First-principles data

[DD-PBE0 on HSE06 geometries] 4H-silicon carbide, substitutional Nb impurity at the Si site (NbSi), 4H polytype, silicon k site, 0 charge state, spin-1/2, approximate point group C1 (remark: not fully relaxed): total spin-up minus spin-down population of the C atoms = 0.16 electrons, total spin-up minus spin-down population of the Nb atoms = 0.67 electrons, total spin-up minus spin-down population of the Si atoms = 0.18 electrons
[DFT-HSE06] cubic carbon (C) [Fd-3m], O–O defect pair (OC–OC), Q = +1, S = 1/2, point group ~Cs: total spin-up minus spin-down population of the C atoms = 0.89 electrons, total spin-up minus spin-down population of the O atoms = 0.11 electrons